Computed values

AM05 predicts that Sc3GeN2 in P63/mmc, #194 (under 3 GPa pressure) has a near-Fermi-level density of states (DOS, window half-width ≈ 0.4 eV) of 0.201 states/eV per atom.
HSE predicts that Sc2FeZn4Ge2 in I4/mmm (no spin) has a near-Fermi-level density of states (DOS, window half-width ≈ 0.4 eV) of 0.239 states/eV per atom.